Calculated properties

r2SCAN+rVV10 predicts that AlC2Hf3 MAX phase(0001) surface has a surface energy of 2.3 J/m². HSEsol predicts that As4GeO12 (space group Pbcn, No. 60) has a calculated least direct gap of 4.58 eV, a density of 3.51 g/cm³ and an energy above competing phases of 94 meV/atom.